B3LYP-D4/C-PCM run on aqueous cleavage of the Si-H bond of Si-H at a corner of a ten-atom cage cut from silicon and capped with H, as on a (111) face (a cluster model of silicon) by acid hydrolysis with H3O⁺, microsolvated by 3 additional H2O, c(etchant) = 1 mol/L, direct path without an adduct (remark: this method missed its lab check; probably too high, as the hydronium must stay beside the bond) finished: Gibbs energy change at 25 °C on going from the structure at the foot of the ωB97M-V barrier to the one at its top = 198.1 kJ mol⁻¹